DFT results

Calculations on AlCl6I3 (space group P-1) with r²SCAN yield a magnetization M of 0.00 Bohr magnetons per atom.

Calculations on Ge15MnO56Sc16 (space group R-3m) with r²SCAN (remark: the magnetic order is undecided) yield a magnetization M of 0.03 Bohr magnetons per atom.

With r²SCAN+U+rVV10, we obtain for CaCr8F48Mg3 (space group P-1) (remark: the magnetic order is undecided) a magnetization M of 0.13 Bohr magnetons per atom.

Calculations on IO5Sm (space group C2/c) with r²SCAN (remark: 4f moments left out) yield a magnetization M of 0.00 Bohr magnetons per atom.

With r²SCAN, we obtain for Bi2InNbO7 (space group Imma) a magnetization M of 0.00 Bohr magnetons per atom.

With r²SCAN, we obtain for B6Hf2Ni21 (space group Fm-3m) a magnetization M of 0.00 Bohr magnetons per atom.

With r²SCAN+rVV10, we obtain for RbNaTe5 (space group Cm) a magnetization M of 0.00 Bohr magnetons per atom.

With r²SCAN+rVV10, we obtain for Ag2SiTe3 (space group Imm2) a magnetization M of 0.00 Bohr magnetons per atom.

Calculations on PRhTa (space group Pnma) with r²SCAN yield a magnetization M of 0.00 Bohr magnetons per atom.

Calculations on Ag8Bi7Cl40K8Sc (space group P-1) with HSEsol yield a magnetization M of 0.00 Bohr magnetons per atom.

With HSE, we obtain for double perovskite Ba2MgO6W a magnetization M of 0.00 Bohr magnetons per atom.

Calculations on Cd7Hg8MoSe8Te8 (space group P1) with r²SCAN+rVV10 yield a magnetization M of 0.00 Bohr magnetons per atom.